{"formula": "the reaction CH3CH2OH* → CH3CHOH* + H* on Mo(110) precovered with 2.3 (EtCp) per nm²", "case": "1.75 nm² cell", "xc": "RPBE//rev-vdW-DF2", "remark": "the reactant is unbound in this method, so this means little", "reaction barrier measured from the adsorbed reactant [eV]": 1.57}
{"formula": "the gas-phase dissociative electron attachment e⁻ + GaF3(NCMe) → GaF3⁻ + MeCN", "case": "NCMe: acetonitrile", "xc": "CCSD(T)//ωB97X-D3(BJ)", "remark": "not checked against measurements", "0 K thermochemical limit for the reaction [eV]": -0.59}
{"formula": "single C adatom on bare CoSi2(111), ending in a Si-Co-Si trilayer", "xc": "r²SCAN+rVV10", "remark": "this method missed its lab check on barriers", "adatom migration barrier for hopping in the most favourable direction [eV]": 0.632}
{"formula": "β-Ga2O3", "sg": "C2/m", "case": "Ca on Ga's site next to Li on Ga's site, charge -2, spin 1/2, on the Ga site with 4 O at a mean 1.84 Å and the Ga site with 6 O at a mean 2.00 Å, about C1 symmetry, nucleus: Li with 4 O at 1.84 to 1.95 Å, part of the defect, 1.95 Å from the atom with the most spin", "xc": "PBEsol on HSE06 geometries", "contact hyperfine coupling to the lithium-7 nucleus [MHz]": -2.66, "axial component b of the ⁷Li hyperfine tensor (A∥ = A_iso + 2b) [MHz]": 2.40, "quadrupole coupling constant χ(⁷Li) [MHz]": -0.13, "local spin population from Voronoi analysis [electrons]": -0.001}